Computed values

Crystal	Space group	System	Functional	Remark	Result
tetragonal Nb5Se2	I4/mmm	-	r²SCAN+D4	-	volume 19 Å³/atom
orthorhombic NaLa(CO3)2	Pmc2_1	-	r²SCAN+rVV10	-	net magnetic moment 0.0 μB/atom
orthorhombic Ca2Pt4Al3	Cmce	-	r2SCAN meta-GGA	-	shear modulus 44 GPa; Young's modulus 118 GPa
tetragonal Ru2Ge3	P-4c2	Cd_i center	r2SCAN meta-GGA	-	volume that one added Cd atom takes up 14.5 Å³; change of the cell's net moment with one Cd atom added 0.00 μB
orthorhombic ZnMnCl4	Cmcm	-	r²SCAN+U+rVV10	-	largest atomic moment 4.46 μB; magnetisation 0.00 T; lead of parallel spins over the best other order -2 meV per magnetic atom
Be2PN3	Cmc21	-	r2SCAN meta-GGA	-	electronic permittivity behind the polarons 4.34; static permittivity behind the polarons 8.7; mean energy of the longitudinal polar phonons 130 meV
trigonal In3BiTe	P3m1	-	HSE06 hybrid DFT	-	theoretical band gap 0.0 eV
orthorhombic Li2Tl2GeTe4	Fmm2	-	r²SCAN+rVV10	-	formation energy -0.5 eV/atom
cubic ZrCu4Ag(331) surface	F-43m	-	DFT (PBEsol)	-	surface energy 2.0 J/m2
hexagonal AcPdSi	P6_3/mmc	-	r2SCAN meta-GGA	-	volume 24 Å³/atom
triclinic Bi3PdTa12O36	P1	-	HSEsol	the magnetic order is undecided	largest atomic moment 0.51 μB; magnetisation 0.02 T
y-yttrium pyrosilicate	-	-	HSE06 hybrid DFT	-	theoretical band gap 7.1 eV
monoclinic MgHg2Te3	Cc	O_i center	r²SCAN+rVV10	-	binding energy of one added O atom 1.50 eV; volume that one added O atom takes up 1.5 Å³; change of the cell's net moment with one O atom added 0.00 μB
CdGa4As4Se	R3m	-	r2SCAN meta-GGA	-	formation energy -0.5 eV/atom
cubic Sc2RuHg	Fm-3m	V_Sc (q = 0) center, Sc-rich growth conditions	r2SCAN meta-GGA	-	formation energy 2.2 eV
orthorhombic Mn3Zn5	Cmmm	-	r2SCAN meta-GGA	-	volume 14 Å³/atom